First-principles data

Calculations on the (110) surface of MgAuSb [F-43m] (13.7 Å film) with r²SCAN yield an average distance from each atom to its closest neighbor of 2.747 Å, a separation of the film's two opposite outermost atomic planes of 11.79 Å and a minimum nearest-neighbour distance of 2.616 Å.

With r²SCAN, we obtain for the (110) surface of MoAs₂ (molybdenum diarsenide) [Cmc2₁] (9.3 Å thin film) an average distance from each atom to its closest neighbor of 2.480 Å, a separation of the film's two opposite outermost atomic planes of 8.985 Å and a minimum nearest-neighbour distance of 2.430 Å.

Calculations on a (110)-oriented Ge1 Hg1 Sb2 surface [I4̄2d] (9.0 Å thin film) with r²SCAN yield an average distance from each atom to its closest neighbor of 2.663 Å, a separation of the film's two opposite outermost atomic planes of 7.748 Å and a minimum nearest-neighbour distance of 2.566 Å.

With HSE, we obtain for a (100)-oriented ordered Hg₀.₆Zn₀.₄Te surface [I4̄m2] (6.7 Å thin film) an average distance from each atom to its closest neighbor of 2.701 Å, a separation of the film's two opposite outermost atomic planes of 4.997 Å and a minimum nearest-neighbour distance of 2.616 Å.

Calculations on a (010)-oriented C3 Si2 Ta1 surface [Cmc2₁] (8.5 Å thin film) with r²SCAN yield an average distance from each atom to its closest neighbor of 1.866 Å, a separation of the film's two opposite outermost atomic planes of 6.559 Å and a minimum nearest-neighbour distance of 1.767 Å.

Calculations on a (110)-oriented Al1 Mo1 Nb1 Ti1 surface [P4mm] (6.9 Å thin film) with r²SCAN yield an average distance from each atom to its closest neighbor of 2.702 Å, a separation of the film's two opposite outermost atomic planes of 4.758 Å and a minimum nearest-neighbour distance of 2.625 Å.

With HSE, we obtain for the (101) surface of scheelite-type LuVO4 [I41/a] (4.5 Å film) an average distance from each atom to its closest neighbor of 1.770 Å, a separation of the film's two opposite outermost atomic planes of 4.082 Å and a minimum nearest-neighbour distance of 1.665 Å.

With r²SCAN, we obtain for a (100)-oriented Nb1 Ni2 Si2 surface [I4/mmm] (5.4 Å thin film) an average distance from each atom to its closest neighbor of 2.297 Å, a separation of the film's two opposite outermost atomic planes of 3.937 Å and a minimum nearest-neighbour distance of 2.191 Å.

Calculations on the (110) surface of ScAgZnAl [F-43m] (4.5 Å film) with r²SCAN yield an average distance from each atom to its closest neighbor of 2.735 Å, a separation of the film's two opposite outermost atomic planes of 2.818 Å and a minimum nearest-neighbour distance of 2.725 Å.

With GGA-PBEsol, we obtain for a (100)-oriented Ag3 Au4 Sn2 surface [C2/m] (4.4 Å thin film) an average distance from each atom to its closest neighbor of 2.762 Å, a separation of the film's two opposite outermost atomic planes of 2.978 Å and a minimum nearest-neighbour distance of 2.685 Å.

With r²SCAN, we obtain for the (110) surface of YAuAgAl [F-43m] (7.1 Å film) an average distance from each atom to its closest neighbor of 2.751 Å, a separation of the film's two opposite outermost atomic planes of 5.756 Å and a minimum nearest-neighbour distance of 2.649 Å.

With r²SCAN, we obtain for a (001)-oriented Ag1 Sr4 surface [I4/m] (4.0 Å thin film) an average distance from each atom to its closest neighbor of 3.227 Å, a separation of the film's two opposite outermost atomic planes of 2.441 Å and a minimum nearest-neighbour distance of 3.227 Å.

Calculations on a (110)-oriented Ag4 Al1 Au5 surface [P4/mmm] (4.2 Å thin film) with r²SCAN yield an average distance from each atom to its closest neighbor of 2.767 Å, a separation of the film's two opposite outermost atomic planes of 2.704 Å and a minimum nearest-neighbour distance of 2.582 Å.

Calculations on the (110) surface of V2MoCr [P4/mmm] (8.4 Å film) with r²SCAN yield an average distance from each atom to its closest neighbor of 2.470 Å, a separation of the film's two opposite outermost atomic planes of 6.446 Å and a minimum nearest-neighbour distance of 2.410 Å.

With r²SCAN, we obtain for a (112̄0)-oriented Al6 Cu3 Rh1 surface [P3m1] (8.3 Å thin film) an average distance from each atom to its closest neighbor of 2.451 Å, a separation of the film's two opposite outermost atomic planes of 6.349 Å and a minimum nearest-neighbour distance of 2.392 Å.

Calculations on a sheet of GdSI [Pmmn] (1 layer) with rVV10 yield an average distance from each atom to its closest neighbor of 2.866 Å, an out-of-plane distance between the outermost atoms of 6.840 Å, a unit-cell edge length a of 4.255 Å and a length of lattice vector b of 5.396 Å.